Simulation summary

SiHOC(CF3)(CHC(CF3)(O)) adsorbed on Ru(0001); rev-vdW-DF2 (remark: this method missed its lab check); formation energy (against H2O(g), CH4(g), SiH4(g), HF(g) and H2(g)): 6.10 eV
hydrogen interstitial (H_i) in low-density amorphous InGaZnO4, density 5.53 g/cc, site-averaged, Fermi level at the conduction band minimum (n-type limit), ½H2 reference; HSE06 (remark: a learned potential made the glass; not checked against measurements); formation energy (charge +1): -0.58 eV; formation energy (charge -1, counting only the hydride at -1): 0.83 eV
atomic hydrogen adsorbed on the Ir(111) surface with 3.1 preadsorbed acetylacetonate ligands per nm², 1.61 nm² cell, acac: acetylacetonate; r2SCAN+rVV10//rev-vdW-DF2 (remark: the same calculation in rev-vdW-DF2 missed its lab check on clean surfaces; the layer rearranges into a lower form than its reference; the search may have missed a lower arrangement of the layer); formation energy (against H2(g)): -0.45 eV
BO adsorbate on Rh(211); optB88-vdW//rev-vdW-DF2 (remark: the same calculation in rev-vdW-DF2 missed its lab check); formation energy (against BH3(g), H2O(g) and H2(g)): -2.83 eV
SiH2F adsorbed on Mo(321); RPBE//rev-vdW-DF2 (remark: the same calculation in rev-vdW-DF2 missed its lab check); formation energy (against HF(g), SiH4(g) and H2(g)): -3.02 eV
atomic Si adsorbed on Si-terminated tetragonal MoSi2(112) precovered with 12.1 O per nm², 1.24 nm² cell; r2SCAN+rVV10//rev-vdW-DF2 (remark: the same calculation in rev-vdW-DF2 missed its lab check on clean surfaces; the surface itself rearranges; the layer rearranges into a higher form than its reference, and a lower one may exist; the layer has a lower arrangement that the search missed; may include a further rebuilding of the surface); formation energy (against SiH4(g) and H2(g)): 0.73 eV; change in adsorption energy from the clean surface (positive if weaker): 0.80 eV
Ti(CH3)Cl2/C49-TiSi2(021) (Si-terminated, a < c < b); r2SCAN+rVV10//rev-vdW-DF2 (remark: the same calculation in rev-vdW-DF2 missed its lab check; the surface itself rearranges); formation energy (against Ti(s), CH4(g), HCl(g) and H2(g)): -3.64 eV
interstitial O2 molecule in amorphous In-Ga-Zn oxide (In:Ga:Zn = 2:1:3), void-adjacent site average, EF = E_CBM, vs. O2(g); DD-PBE0 (remark: a learned potential made the glass; not checked against measurements, and a related check on crystals missed; without dispersion); formation energy (charge 0): 1.66 eV; formation energy (charge -1): 0.57 eV; formation energy (charge -2): -0.41 eV
CH3C(N)NC(CH2)CHO adsorbate on Cu(111); rev-vdW-DF2 (remark: this method missed its lab check); formation energy (against CH4(g), H2O(g), NH3(g) and H2(g)): 7.53 eV
N-for-O substitution in amorphous Ga-Zn oxide with 5 Ga to every 1 Zn, O site, pre-defect bonds to Ga of 1.82/1.84/1.95 Å, EF = EC, vs. ½N2 and ½O2; HISS (remark: a learned potential made the glass; not checked against measurements, and a related check on crystals missed; one site in one model; may include the glass's own relaxation); formation energy (charge -1): 3.11 eV